Calculations on Hf_Si–O_i in beta-silicon nitride (space group P6_3/m) (M_tot = 1 μ_B at q = -1, M_tot = 0 μ_B at q = -2, metastable state at q = -1) with HISS + one-dimensional multiphonon theory with HSE06 coupling (remark: one charge is never the lowest (negative U); from an extrapolated curve; other routes probably dominate; such values missed their lab check badly, and real capture can be far faster) yield a direct multiphonon hole capture cross-section at 300 K, charge state -2 of 6.1e-17 cm². With r2SCAN + one-dimensional multiphonon theory with HSE06 coupling, we obtain for N_O–Zn_Ga in InGaZnO4 (IGZO) (space group P2/m) (ordered cation arrangement, O site bonded to 2 Ga and 2 Zn at 2.03 Å on average, net magnetization 1 μB (q = -1), 0 μB (q = -2)) (remark: the pair isn't bound at some charges; other routes probably dominate; such values missed their lab check badly, and real capture can be far faster) a direct multiphonon hole capture cross-section at 300 K, charge state -2 of 2.9e-17 cm². Calculations on interstitial N in monoclinic ZrO2 (space group P21/c) (net spin 1 μB at charge -2 and 0 μB at charge -3) with HSE06 + one-dimensional multiphonon theory (remark: one charge is never the lowest (negative U); the carrier changes its orbital on the way; other routes probably dominate; such values missed their lab check badly, and real capture can be far faster) yield a direct NMP electron capture cross section, 300 K, charge state -2 of 3.1e-22 cm², a direct NMP electron capture cross section, 150 K, charge state -2 of 9e-24 cm², a direct NMP electron capture cross section, 450 K, charge state -2 of 2.1e-21 cm², an electron trapping coefficient at 300 K via direct multiphonon emission, trap charge state -2 prior to capture of 2.1e-15 cm³/s and an Eσ for electron capture near 300 K, initial charge state q = -2 of 0.13 eV. Calculations on the point defect Ti_Si in Si2N2O (disilicon dinitride oxide) (space group Cmc2_1) (M_tot = 2 μ_B at q = -2, M_tot = 1 μ_B at q = -3, metastable state at q = -2) with r2SCAN + one-dimensional multiphonon theory with HSE06 coupling (remark: one charge is never the lowest (negative U); a lower electronic state was found; the repulsion is overstated; such values missed their lab check badly, and real capture can be far faster) yield a direct NMP electron capture cross section, 300 K, charge state -2 of 7.2e-23 cm². Calculations on the point defect Co_Sn in tetragonal rutile stannic oxide (M_tot = 1 μ_B at q = 0, M_tot = 2 μ_B at q = -1, metastable state at q = -1) with r2SCAN + one-dimensional multiphonon theory with HSE06 coupling (remark: a lower electronic state was found; other routes probably dominate; such values missed their lab check badly, and real capture can be far faster) yield a direct multiphonon hole capture cross-section at 300 K, charge state -1 of 8.6e-19 cm². Calculations on C on O's site next to a vacancy of O in α-Al2O3 (space group R-3c) (net spin 1 μB at charge -1 and 0 μB at charge -2, in a metastable form at charge -2) with HISS + one-dimensional multiphonon theory with HSE06 coupling (remark: such values missed their lab check badly, and real capture can be far faster) yield a direct NMP electron capture cross section, 300 K, charge state -1 of 1.1e-20 cm². Calculations on Sc_Hf–Cu_i in m-hafnia (net magnetization 1 μB (q = +1), 0 μB (q = 0)) with DD-r2SCAN + one-dimensional multiphonon theory with HSE06 coupling (remark: other routes probably dominate; depends on where the coupling is taken; such values missed their lab check badly, and real capture can be far faster) yield a direct NMP electron capture cross section, 300 K, charge state +1 of 9.5e-22 cm². With DD-r2SCAN + one-dimensional multiphonon theory with HSE06 coupling, we obtain for the point defect Pd_C in cubic diamond (carbon) (net magnetization 3 μB (q = -1), 2 μB (q = -2)) (remark: from an extrapolated curve; such values missed their lab check badly, and real capture can be far faster) a direct NMP electron capture cross section, 300 K, charge state -1 of 1.5e-19 cm². Calculations on the point defect V_S in sphalerite (zinc sulphide) (net magnetization 1 μB (q = +1), 0 μB (q = 0)) with r2SCAN + one-dimensional multiphonon theory with HSE06 coupling (remark: one charge is never the lowest (negative U); one vibration describes it poorly; other routes probably dominate; such values missed their lab check badly, and real capture can be far faster) yield a direct NMP electron capture cross section, 300 K, charge state +1 of 2.7e-14 cm² and a direct multiphonon hole capture cross-section at 300 K, charge state 0 of 2.8e-16 cm². Calculations on the point defect Tc_In in cubic indium(III) phosphide (space group F-43m) (net magnetization 1 μB (q = +1), 0 μB (q = 0)) with HSE06 + one-dimensional multiphonon theory (remark: from an extrapolated curve; other routes probably dominate; depends on where the coupling is taken; such values missed their lab check badly, and real capture can be far faster) yield a direct multiphonon hole capture cross-section at 300 K, charge state 0 of 1.5e-20 cm², a direct multiphonon hole capture cross-section at 150 K, charge state 0 of 2.8e-21 cm², a direct multiphonon hole capture cross-section at 450 K, charge state 0 of 5.1e-20 cm², a direct multiphonon rate coefficient for hole capture at T = 300 K into the defect with initial charge q = 0 of 2.2e-13 cm³/s and an Ea of the hole-capture cross-section σp(T) around 300 K (initial charge state q = 0) of 0.08 eV. With DD-r2SCAN + one-dimensional multiphonon theory with HSE06 coupling, we obtain for As_Si–Sb_Si in diamond cubic silicon (net magnetization 1 μB (q = +1), 0 μB (q = 0)) (remark: it has rearranged away from the named sites; the pair isn't bound at some charges; one vibration describes it poorly; from an extrapolated curve; near or past the s-wave limit, so it only shows fast capture; such values missed their lab check badly, and real capture can be far faster) a direct NMP electron capture cross section, 300 K, charge state +1 of 3e-12 cm². Calculations on the point defect Hg_Ti in tetragonal STO (net magnetization 0 μB (q = +2), 1 μB (q = +1)) with DD-r2SCAN + one-dimensional multiphonon theory with HSE06 coupling (remark: one charge is never the lowest (negative U); depends on the cell's size; may include a distortion of the host itself; from an extrapolated curve; other routes probably dominate; such values missed their lab check badly, and real capture can be far faster) yield a direct NMP electron capture cross section, 300 K, charge state +2 of 3.9e-18 cm². With HISS + one-dimensional multiphonon theory with HSE06 coupling, we obtain for the point defect P_N in 2H-aluminum nitride (net magnetization 1 μB (q = +1), 0 μB (q = 0)) (remark: from an extrapolated curve; depends on where the coupling is taken; such values missed their lab check badly, and real capture can be far faster) a direct multiphonon hole capture cross-section at 300 K, charge state 0 of 6.9e-15 cm². With HISS + one-dimensional multiphonon theory with HSE06 coupling, we obtain for Be_Ga–V_N in hexagonal gallium(III) nitride (net magnetization 1 μB (q = +1), 0 μB (q = 0)) (remark: one charge is never the lowest (negative U); from an extrapolated curve; other routes probably dominate; such values missed their lab check badly, and real capture can be far faster) a direct multiphonon hole capture cross-section at 300 K, charge state 0 of 3.1e-17 cm². Calculations on the point defect N_O in bixbyite indium(III) oxide (net magnetization 1 μB (q = 0), 0 μB (q = -1)) with HISS + one-dimensional multiphonon theory with HSE06 coupling (remark: depends on where the coupling is taken; such values missed their lab check badly, and real capture can be far faster) yield a direct NMP electron capture cross section, 300 K, charge state 0 of 1.2e-19 cm². Calculations on the point defect Co_La in A-lanthana (M_tot = 3 μ_B at q = -1, M_tot = 2 μ_B at q = -2, metastable state at q = -1) with HISS + one-dimensional multiphonon theory with HSE06 coupling (remark: it has rearranged away from the named sites; the carrier changes its orbital on the way; from an extrapolated curve; such values missed their lab check badly, and real capture can be far faster) yield a direct NMP electron capture cross section, 300 K, charge state -1 of 1.1e-16 cm². Calculations on P_Si–H_i in quartz (silicon dioxide) (space group P3_221) (M_tot = 1 μ_B at q = -1, M_tot = 0 μ_B at q = -2, metastable state at q = -2) with DD-r2SCAN + one-dimensional multiphonon theory with HSE06 coupling (remark: one charge is never the lowest (negative U); a lower electronic state was found; the pair isn't bound at some charges; one vibration describes it poorly; the repulsion is overstated; such values missed their lab check badly, and real capture can be far faster) yield a direct NMP electron capture cross section, 300 K, charge state -1 of 1.7e-24 cm². With DD-r2SCAN + one-dimensional multiphonon theory with HSE06 coupling, we obtain for a vacancy of P in zinc-blende GaP (space group F-43m) (net spin 0 μB at charge +1 and 1 μB at charge 0) (remark: one charge is never the lowest (negative U); from an extrapolated curve; such values missed their lab check badly, and real capture can be far faster) a direct multiphonon hole capture cross-section at 300 K, charge state 0 of 1.1e-20 cm². Calculations on N_C–O_C in 4H-silicon carbide (hexagonal and quasi-cubic C sites, net spin 1 μB at charge 0 and 0 μB at charge -1, metastable configuration at charge 0) with DD-r2SCAN + one-dimensional multiphonon theory with HSE06 coupling (remark: one charge is never the lowest (negative U); it has rearranged away from the named sites; one vibration describes it poorly; from an extrapolated curve; such values missed their lab check badly, and real capture can be far faster) yield a direct NMP electron capture cross section, 300 K, charge state 0 of 3.6e-16 cm². With HSE06 + one-dimensional multiphonon theory, we obtain for the point defect Cr_Ti in rutile titania (net magnetization 2 μB (q = 0), 3 μB (q = -1)) (remark: depends on the cell's size; the host also self-traps holes; near or past the s-wave limit, so it only shows fast capture; such values missed their lab check badly, and real capture can be far faster) a direct multiphonon hole capture cross-section at 300 K, charge state -1 of 5.5e-14 cm², a direct multiphonon hole capture cross-section at 150 K, charge state -1 of 8.9e-14 cm², a direct multiphonon hole capture cross-section at 450 K, charge state -1 of 4.1e-14 cm², a direct multiphonon rate coefficient for hole capture at T = 300 K into the defect with initial charge q = -1 of 4e-07 cm³/s and an Ea of the hole-capture cross-section σp(T) around 300 K (initial charge state q = -1) of -0.02 eV. Calculations on O_As–H_i in zinc-blende gallium(III) arsenide (space group F-43m) (M_tot = 1 μ_B at q = +1, M_tot = 0 μ_B at q = 0, metastable state at q = 0) with HISS + one-dimensional multiphonon theory with HSE06 coupling (remark: one charge is never the lowest (negative U); it has rearranged away from the named sites; one vibration describes it poorly; such values missed their lab check badly, and real capture can be far faster) yield a direct multiphonon hole capture cross-section at 300 K, charge state 0 of 4.9e-15 cm². With r2SCAN + one-dimensional multiphonon theory with HSE06 coupling, we obtain for As on Ge's site next to C on Ge's site in diamond-cubic Ge (space group Fd-3m) (net spin 1 μB at charge 0 and 0 μB at charge -1) (remark: the pair isn't bound at some charges; such values missed their lab check badly, and real capture can be far faster) a direct NMP electron capture cross section, 300 K, charge state 0 of 7.4e-15 cm². Calculations on Pb on Zn's site in wurtzite ZnO (space group P63mc) (net spin 0 μB at charge +2 and 1 μB at charge +1) with HSE06 + one-dimensional multiphonon theory (remark: from an extrapolated curve; near or past the s-wave limit, so it only shows fast capture; such values missed their lab check badly, and real capture can be far faster) yield a direct NMP electron capture cross section, 300 K, charge state +2 of 2e-13 cm², a direct NMP electron capture cross section, 150 K, charge state +2 of 2.2e-13 cm², a direct NMP electron capture cross section, 450 K, charge state +2 of 2.3e-13 cm², an electron trapping coefficient at 300 K via direct multiphonon emission, trap charge state +2 prior to capture of 4.6e-06 cm³/s and an Eσ for electron capture near 300 K, initial charge state q = +2 of 0.01 eV. Calculations on a vacancy of S in 2H-WS2 (space group P63/mmc) (net spin 0 μB at charge 0 and 1 μB at charge -1) with HSE06 + one-dimensional multiphonon theory (remark: from an extrapolated curve; other routes probably dominate; such values missed their lab check badly, and real capture can be far faster) yield a direct NMP electron capture cross section, 300 K, charge state 0 of 1.2e-18 cm², a direct NMP electron capture cross section, 150 K, charge state 0 of 2.1e-20 cm², a direct NMP electron capture cross section, 450 K, charge state 0 of 9.6e-18 cm², an electron trapping coefficient at 300 K via direct multiphonon emission, trap charge state 0 prior to capture of 1.9e-11 cm³/s and an Eσ for electron capture near 300 K, initial charge state q = 0 of 0.15 eV. With r2SCAN + one-dimensional multiphonon theory with HSE06 coupling, we obtain for Hf_Ga–V_Ga in monoclinic gallium(III) oxide (on Ga bonded to 4 O at 1.84 Å on average and Ga bonded to 4 O at 1.84 Å on average, magnetization 1 μB per cell at charge -1 and 0 μB per cell at charge -2, not the lowest-energy form at charge -1) (remark: it has rearranged away from the named sites; one charge is never the lowest (negative U); such values missed their lab check badly, and real capture can be far faster) a direct NMP electron capture cross section, 300 K, charge state -1 of 2.6e-20 cm². Calculations on the point defect Au_Hf in HfZrO4 (HZO) (space group Pc) (net magnetization 0 μB (q = -1), 1 μB (q = -2)) with HSE06 + one-dimensional multiphonon theory (remark: the host also self-traps holes; other routes probably dominate; depends on where the coupling is taken; such values missed their lab check badly, and real capture can be far faster) yield a direct multiphonon hole capture cross-section at 300 K, charge state -2 of 9e-21 cm², a direct multiphonon hole capture cross-section at 150 K, charge state -2 of 2.7e-21 cm², a direct multiphonon hole capture cross-section at 450 K, charge state -2 of 5.3e-20 cm², a direct multiphonon rate coefficient for hole capture at T = 300 K into the defect with initial charge q = -2 of 6.6e-14 cm³/s and an Ea of the hole-capture cross-section σp(T) around 300 K (initial charge state q = -2) of 0.09 eV. Calculations on the point defect V_Zn in zinc-blende ZnTe (net magnetization 1 μB (q = -1), 0 μB (q = -2)) with HSE06 + one-dimensional multiphonon theory (remark: from an extrapolated curve; other routes probably dominate; such values missed their lab check badly, and real capture can be far faster) yield a direct multiphonon hole capture cross-section at 300 K, charge state -2 of 1.8e-16 cm², a direct multiphonon hole capture cross-section at 150 K, charge state -2 of 3.1e-18 cm², a direct multiphonon hole capture cross-section at 450 K, charge state -2 of 1.7e-15 cm², a direct multiphonon rate coefficient for hole capture at T = 300 K into the defect with initial charge q = -2 of 2.5e-09 cm³/s and an Ea of the hole-capture cross-section σp(T) around 300 K (initial charge state q = -2) of 0.16 eV. Calculations on Mn on Y's site in cubic Y2O3 (space group Ia-3) (on the Y site with 6 O neighbours at a mean 2.28 Å, net spin 4 μB at charge 0 and 5 μB at charge -1) with HISS + one-dimensional multiphonon theory with HSE06 coupling (remark: other routes probably dominate; depends on where the coupling is taken; such values missed their lab check badly, and real capture can be far faster) yield a direct NMP electron capture cross section, 300 K, charge state 0 of 5.9e-21 cm². Calculations on the point defect Ir_Si in zinc-blende SiGe (atomically ordered alloy, net magnetization 1 μB/cell (q = 0), 0 μB/cell (q = -1)) with r2SCAN + one-dimensional multiphonon theory with HSE06 coupling (remark: the same atoms are lower as another defect; the spin is unsure; the carrier changes its orbital on the way; depends on where the coupling is taken; such values missed their lab check badly, and real capture can be far faster) yield a direct NMP electron capture cross section, 300 K, charge state 0 of 1.6e-15 cm². With HSE06 + one-dimensional multiphonon theory, we obtain for vanadium incorporated on the B sublattice in BN (boron nitride) (space group F-43m) (net magnetization 0 μB (q = +2), 1 μB (q = +1)) (remark: depends on where the coupling is taken; such values missed their lab check badly, and real capture can be far faster) a direct multiphonon hole capture cross-section at 300 K, charge state +1 of 9.7e-24 cm², a direct multiphonon hole capture cross-section at 150 K, charge state +1 of 1.2e-24 cm², a direct multiphonon hole capture cross-section at 450 K, charge state +1 of 2.5e-23 cm², a direct multiphonon rate coefficient for hole capture at T = 300 K into the defect with initial charge q = +1 of 1.1e-16 cm³/s and an Ea of the hole-capture cross-section σp(T) around 300 K (initial charge state q = +1) of 0.07 eV. With HSE06 + one-dimensional multiphonon theory, we obtain for vanadium incorporated on the Hf sublattice in HfSiO4 (hafnium orthosilicate) (space group I4_1/amd) (net magnetization 1 μB (q = 0), 2 μB (q = -1)) (remark: the carrier changes its orbital on the way; from an extrapolated curve; other routes probably dominate; depends on where the coupling is taken; such values missed their lab check badly, and real capture can be far faster) a direct multiphonon hole capture cross-section at 300 K, charge state -1 of 1.2e-21 cm², a direct multiphonon hole capture cross-section at 150 K, charge state -1 of 3.8e-22 cm², a direct multiphonon hole capture cross-section at 450 K, charge state -1 of 5.3e-21 cm², a direct multiphonon rate coefficient for hole capture at T = 300 K into the defect with initial charge q = -1 of 7.5e-15 cm³/s and an Ea of the hole-capture cross-section σp(T) around 300 K (initial charge state q = -1) of 0.08 eV.